Simulation summary

DFT (r2SCAN) gives an O atom (bonded to 2 In and 1 Zn; 2.88 Å from the defect) at interstitial H (charge -1; as a hydroxyl; nearest metals Zn at 2.7 Å, In at 2.7 Å, Ga at 3.0 Å, Ga at 3.1 Å and In at 3.2 Å) in amorphous InGaZnO4 of low density (5.24 g/cm³) (remark: such values missed their lab check; a learned potential made the glass; metals trap two of the electrons, and in HSE06 such forms are almost never as stable as charge +1; includes a lasting rearrangement of the glass) a quadrupole coupling C_Q of ¹⁷O of 5.60 MHz and a field-gradient asymmetry η of 0.60.